Simulation summary

amorphous InGaZnO4, O atom (neighbours Ga at 1.84 Å (which has 4 O), Zn at 1.91 Å (4 O), Zn at 1.91 Å (4 O); 3.47 Å from the defect) at an O vacancy holding one H (charge -1; as H on metal; the missing O was bonded to 2 Ga and 1 Zn; nearest metals In at 2.0 Å, In at 2.1 Å, In at 2.4 Å, Ga at 2.8 Å and Ga at 3.5 Å) by r2SCAN ΔSCF (remark: not checked against measurements; a learned potential made the glass; it may ionize in a larger cell; metals trap two of the electrons, and in HSE06 such forms are almost never as stable as charge +1; without the cell's charged background, about 0.2 eV higher per unit of positive charge) → O 1s core-level shift (CLS) from the mean O binding energy in the pristine film -0.46 eV
HCl-treated Si(111) (starting termination of one H per top Si, uptake of 2.6 HCl per nm²), recoil ejection of SiCl3 from the surface, kick along the outward normal to the group SiCl3 as a whole, which has 1 Si-Si bond to the surface and whose Si lies 0.82 Å below the highest atom, 1.15 nm² cell at 0 K by r2SCAN+rVV10 on r2SCAN geometries (remark: the same calculation in r2SCAN missed its lab check on differences between elements' cohesive energies) → unrelaxed removal energy of neutral SiCl3 (all atoms fixed) 3.17 eV
amorphous SiO2 with 4.1 OH groups/nm², N atom (in C11H24N3Zr; bonded to 2 C and Zr; N-C 1.44 to 1.45 Å, N-Zr 2.04 Å) of reacted ZrCp(NMe2)3 (turned into C11H24N3Zr (with H from the slab, on O)), coverage 0.69 per nm² by r2SCAN+rVV10 (remark: one small patch, and a learned potential made the glass; the surface is metastable, as it has a lower form; other products may be lower) → vertical distance above the highest heavy atom of the adsorbate-free surface 2.6 Å
bare (0001) face of ruthenium, reaction RuO4 → RuO3* + O* at a full inhibitor layer of ethanethiol (bound by EtSH → C2H5S* + ½ H2; 6.3 per nm²), less one molecule per cell,, 1.57 nm² cell by r2SCAN+rVV10 (remark: an unconfirmed saddle; the inhibitors move aside, over an unknown barrier) → atoms-in-molecules (AIM) charge of the reacting O atom at the transition state -0.89 e
adsorbate-free Cu (111) facet, Mo atom (in Cl3MoO; bonded to O and 3 Cl, and to 3 Cu of the surface) of reacted MoOCl4 (split into Cl3MoO (on Cu) and Cl (on Cu)), coverage 1.14 per nm² by r2SCAN ΔSCF on r2SCAN+rVV10 geometries (remark: not checked against measurements; other products may be lower; less sure for a transition metal in a compound) → Mo 3d5/2 binding energy shift vs. gaseous MoOCl4 (reference Mo bonded to O and 4 Cl) after adding the work function of the surface without the adsorbate -6.22 eV, initial-state part of the Mo 3d5/2 shift (relative to Mo bonded to O and 4 Cl in gaseous MoOCl4, after adding the adsorbate-free surface's work function) -2.87 eV, final-state (screening) part of the Mo 3d5/2 shift (relative to Mo bonded to O and 4 Cl in gaseous MoOCl4, after adding the adsorbate-free surface's work function) -3.35 eV
orthorhombic Pca2₁ ZrO2, (111) film at +1% biaxial strain, uniform polarization reversal with the polar and spacer layers swapping roles by HSE06 on r2SCAN+rVV10 geometries (remark: not checked against measurements) → switching barrier Eb 37.0 meV per formula unit
amorphous HfO2 with 6.7 OH/nm², reaction [C5H9O2]* + Hf(NMe2)4 → NMe2* + [C5H9O2]Hf(NMe2)3* (Hf(NMe2)4 = tetrakis(dimethylamido)hafnium) at a full inhibitor layer of pivalic acid (bound by tBuCOOH + OH* → C5H9O2* + H2O; 3.3 per nm²), less one molecule per cell,, 1.19 nm² cell by optB88-vdW//r2SCAN+rVV10 (remark: not checked against measurements; from a constrained structure, not a true saddle; one patch of a glass that a learned potential made) → transition-state energy relative to the separated reactants -0.52 eV, activation energy Ea referenced to the adsorbed state 0.83 eV
LuSi in Cmcm, orthorhombic, migration of a lattice Si atom into a neighboring V_Si site, 4.13 Å jump with fractional vector -1, 0, 0 by RPBE (remark: not checked against measurements) → saddle-point energy relative to the initial state 3.88 eV
wurtzite Al0.67Sc0.33N doped with Ca on 12.5% of cation sites and charge-compensated by vacancies on 4.17% of the N sites, stress-free, one quasi-random Al26Sc16Ca6N46 cell, single domain by HSE06 (remark: not checked against measurements; linear only in small strains) → elastic modulus C11 238 GPa, elastic modulus C12 131 GPa, elastic modulus C13 115 GPa, elastic modulus C33 145 GPa, elastic modulus C44 91 GPa
non-crystalline In–Ga–Zn oxide with [In]:[Ga]:[Zn] = 1:3:6, O atom (bonded to 2 Ga and 1 Zn at 1.82 to 2.04 Å) (the lower in coupling of 2 such), defect-free, quenched sample 1 by r2SCAN with semicore states (remark: such values missed their lab check; a learned potential made the glass) → ¹⁷O quadrupolar coupling constant C_Q 5.00 MHz
the aqueous cleavage of the Si-Si bond of Si(OSiH3)3-SiH3 (a cluster model of silicon under its native oxide) by water, 3 further explicit waters, in pure water, associative path by PBE0-D3(BJ)/SMD//B3LYP-D4 (remark: this method missed its lab check; in ωB97M-V/SMD it lies below a neighboring minimum, so is no barrier from that side) → relative Gibbs energy of TS4 (2 H transfers, 25 °C, separated reactants taken as zero) 74.4 kJ mol⁻¹
deposition of solid Rh from gaseous RhF6 and CH3CH(CH3)OH by RhF6 + 3 CH3CH(CH3)OH → Rh + 3 CH3C(CH3)O + 6 HF, with all other species gaseous by RPBE//rev-vdW-DF2 (remark: this method missed its lab check, putting depositions too far uphill) → ΔE_elec of reaction -5.59 eV, Gibbs free energy change at 200 °C for gaseous reactants and products each at 1 bar -9.61 eV, Gibbs free energy change at 300 °C for gaseous reactants and products each at 1 bar -10.38 eV, Gibbs free energy change at 400 °C for gaseous reactants and products each at 1 bar -11.14 eV
periclase (MgO), Se dopant on an O site (Se_O), neutral, 1e20 defects/cm³ by HSE06 (partly with r2SCAN force constants) + T-matrix and Boltzmann transport (remark: the same calculation in r2SCAN missed its lab check) → κL (300 K, defect mass perturbation only) 45.6 W/m·K, κ_lat at room temperature with the defect modeled as a pure force-constant perturbation 39.5 W/m·K
gas-phase reaction Bi(OEt)3 → Bi(OEt)2 + OEt by a collision-limit estimate on ωB97M(2)//PBE0-D3(BJ) (remark: not checked against measurements) → log10 of an upper bound on the high-pressure rate constant in s⁻¹ at 200 °C -11.0, log10 of an upper bound on the high-pressure rate constant in s⁻¹ at 300 °C -5.6, log10 of an upper bound on the high-pressure rate constant in s⁻¹ at 400 °C -1.8
the first intermediate in the aqueous cleavage of the Si-Si bond of Si(OH)3-SiH2OH (a cluster model of silicon) by OH⁻, 3 further explicit waters, etchant at 1 mol/L, associative path; at this point: adduct by B3LYP-D4/C-PCM → internuclear distance of the scissile Si–Si bond to the leaving group 2.353 Å